hexagonal CsTlY<sub>2</sub>S<sub>4</sub> (space group P-6m2) / r²SCAN / r2SCAN E<sub>g</sub> w/o SOC 2.16 eV